{"formula": "orthorhombic Ca8PdAu5Zn2", "sg": "Fmm2", "xc": "MACE-MPA-0 (machine-learned potential)", "polycrystalline transverse sound velocity [km s⁻¹]": 1.744, "elastic-constant Debye temperature TD [K]": 196.5}
{"formula": "hexagonal CaNi6As4", "sg": "P-6m2", "case": "Cu_Ni defect (11-fold site), on 1 of 18 sublattice sites", "xc": "HSE06", "DOS near EF (about ±0.4 eV) [states/eV per atom]": 0.331}
{"formula": "triclinic CuPbAsO4(001) slab", "sg": "P-1", "case": "15.0 Å thick film", "xc": "WC", "remark": "doubtful: it includes the strain energy of another functional's geometry", "surface energy [J m⁻²]": 0.66}
{"formula": "TaTe3", "sg": "P21/m", "case": "neutral Te vacancy (site 5 of 6), 32-atom cell, Ta-rich", "xc": "HSE06+D3(BJ)", "remark": "doubtful: it includes the strain energy of another functional's geometry", "formation energy [eV]": 2.55}
{"formula": "Ge5S2Se2Te", "sg": "Cm", "case": "neutral Se vacancy (site 2 of 2), 30-atom cell, from the pure elements", "xc": "r2SCAN", "remark": "doubtful: it includes the strain energy of another functional's geometry", "formation energy [eV]": 2.27}
{"formula": "orthorhombic SrMgPtGa2", "sg": "Imm2", "xc": "MACE-MPA-0 (machine-learned potential)", "heat of formation [eV atom⁻¹]": -0.65}
{"formula": "tetragonal TaRu3Al2(110) slab", "sg": "P4/mmm", "case": "6.5 Å thick film", "xc": "HISS+SOC", "remark": "doubtful", "DOS near EF (about ±0.2 eV) [states/eV per atom]": 0.469}
{"formula": "tetragonal WAl(110) slab", "sg": "P4/nmm", "case": "11.5 Å thick film", "xc": "r2SCAN", "DOS near EF (about ±0.2 eV) [states/eV per atom]": 0.437}
{"formula": "GdInO3", "sg": "P63cm", "case": "Ga substituting for In, 1 in 6", "xc": "HSE06", "ΔE_sub [eV]": -0.73}
{"formula": "tetragonal Si2C", "sg": "I4_1/amd", "xc": "HSE03", "DOS near EF (about ±0.2 eV) [states/eV per atom]": 0.110}
{"formula": "tetragonal CoPtNi2Al4(110) slab", "sg": "P4mm", "case": "4.1 Å thick film", "xc": "r2SCAN", "magnetization M [μB/atom]": 0.25}
{"formula": "orthorhombic K2AgAuZrTe4", "sg": "C222", "xc": "revTPSS", "heat of formation [eV atom⁻¹]": -0.73}
{"formula": "cubic CaAuAgIn", "sg": "F-43m", "case": "Ag_In (q = 0) defect, supercell size: 32 atoms", "xc": "r2SCAN", "DOS near EF (about ±0.4 eV) [states/eV per atom]": 0.361}
{"formula": "tetragonal La3ScCo4Ge2Si2", "sg": "I4mm", "xc": "r²SCAN+rVV10", "heat of formation [eV atom⁻¹]": -0.60}
{"formula": "monoclinic Sr2Ag2ZrS5(010) slab", "sg": "C2/m", "case": "3.9 Å thick film", "xc": "LDA", "ionisation energy [eV]": 5.98}
{"formula": "monoclinic LiTlSSe", "sg": "C2", "case": "Cl_S defect, on 1 of 10 sublattice sites", "xc": "HSE06", "remark": "doubtful: the cell may not be fully relaxed", "theoretical width of the largest electronic gap close to EF [eV]": 1.668}